Computed values

r2SCAN-D4//ωB97X-D3(BJ) predicts that gaseous InH2(NMe3) (name: dihydrido(trimethylamine)indium) (remark: not checked against measurements) has a vertical ionisation energy (VIE) of 6.45 eV, an AIE of 5.52 eV, an E(neutral) − E(anion) with both at the neutral equilibrium geometry of 0.26 eV, an EA (adiabatic) of 0.83 eV and a vertical electron detachment energy of the anion of 1.21 eV.
PBE0-D3(BJ)//ωB97X-D3(BJ) gives gaseous ReOF5 (name: pentafluorooxorhenium) (remark: not checked against measurements) a vertical ionisation energy (VIE) of 14.30 eV, an AIE of 12.84 eV, an E(neutral) − E(anion) with both at the neutral equilibrium geometry of 4.06 eV, an EA (adiabatic) of 4.41 eV and a vertical electron detachment energy of the anion of 4.88 eV.
ωB97M-V//ωB97X-D3(BJ) gives gaseous Rh(NH3) (name: amminerhodium) (remark: not checked against measurements) a vertical ionisation energy (VIE) of 5.99 eV and an AIE of 6.00 eV.
B2GP-PLYP-D3(BJ)//ωB97X-D3(BJ) predicts that gaseous GeCl2(NEtMe) (name: dichloro(ethylmethylamido)germanium) (remark: not checked against measurements) has a vertical ionisation energy (VIE) of 8.28 eV, an E(neutral) − E(anion) with both at the neutral equilibrium geometry of 2.07 eV, an EA (adiabatic) of 2.97 eV and a vertical electron detachment energy of the anion of 3.84 eV.